First-principles data

With r²SCAN on HSE06 geometries, we obtain for the Mn-F pair (MnGa–FN) in Ga1 N1 (charge +1, spin 5/2, about Cs symmetry, nucleus: Ga with 4 N at 1.92 to 1.96 Å, 3.12 Å from the atom with the most spin, mean of 2 alike) a quadrupole coupling eQVzz/h of ⁶⁹Ga of -6.50 MHz and a net spin on the atom (in its Voronoi cell) of 0.009 electrons.